F⁻-mediated splitting of Si(OH)$_{2}$F-OSi(OH)$_{3}$ (SiO$_{2}$ model cluster) at its Si–O bond under aqueous conditions, without additional explicit water molecules, etchant 1 mol L⁻¹, associative route by LC-ωPBE-D3(BJ)/SMD//B3LYP-D4 (remark: this method missed its lab check; with so few waters the barrier may be far off) -> Gibbs energy barrier at 25 °C (largest rise from the reactants or any minimum reached first) 72.2 kJ/mol, log10 of the Eyring rate per bond in s⁻¹ (25 °C, 1 mol/L of etchant) 0.1
amorphous gallium zinc oxide (5:1 Ga:Zn) with one O replaced by F, O site, first coordination shell in the undefected structure: 2 Ga (1.81, 1.92 Å) + 1 Zn (2.02 Å) by HSE06 (remark: a learned potential made the glass; not checked against measurements; one site in one model; the ion has left its site, so it's more like an interstitial near a neutral vacancy) -> transition level below conduction band (+1/-1) -0.39 eV
the reaction Al(CH3CH(CH2)CH3)2(Cp)* → Al(CH3CH(CH2)CH3)(Cp)* + CH3CH(CH2)CH3* on Al-terminated NiAl(100) by harmonic transition-state theory on optB88-vdW//rev-vdW-DF2 (remark: the same calculation in rev-vdW-DF2 missed its lab check on barriers; an adsorbate's ring lies on the surface, and has nearly left its metal) -> log10 of the backward rate constant in s⁻¹ (300 °C, per site at unit coverages) 0.4
Al(C$_{2}$H$_{5}$)$_{3}$Cl adsorbed on the Al/Ru-terminated RuAl(110) surface by rev-vdW-DF2 (remark: this method missed its lab check; a bond is so stretched that an adsorbate may be little more than its pieces; some starts fell apart, so it may be short-lived) -> formation energy (against Al(s), CH4(g), HCl(g) and H2(g)) 1.48 eV
Ni(CH2CHCH2)Cp adsorbed on Ni/Si-terminated NiSi(111) precovered with 2.6 Si per nm², supercell area of 1.16 nm² by rev-vdW-DF2 (remark: this method missed its lab check on clean surfaces; it binds differently on the clean surface) -> change in adsorption energy from the clean surface (positive if weaker) 0.06 eV
GaN, cadmium–calcium complex (CdGa–CaGa), total spin moment of 1 μB in the +1 charge state and 0 μB in the 0 charge state by HSE06 (remark: the spin is unsure; may be a broken-symmetry spin state) -> transition level above valence band (+1/0) 0.04 eV, transition level below conduction band (+1/0) 3.18 eV
Ge, substitutional cobalt impurity (CoGe), q = -1, S = 1, approximately C3v symmetry, experimental lattice by HSE06 (remark: sensitive to the k-mesh) -> net spin on all the Co atoms 2.29 electrons, net spin on all the Ge atoms -0.29 electrons
CoSi (P213), interstitial P, most stable site, P takes a site of Si and pushes that atom out, P next to 6 Co and 2 Si, one Si atom moved from its own site to a site of Co, host Co displaced off the lattice sites, P taken from P2 gas by RPBE on rescaled r2SCAN geometries (remark: not checked against measurements) -> solution energy (without zero-point energy) 4.62 eV, solution energy (with zero-point energy from r2SCAN) 4.67 eV